## Ba2ZrTiO6 (No. 123), +2% biaxial strain in the (110) plane
PBEsol results
theoretical minimum direct band gap: 1.843 eV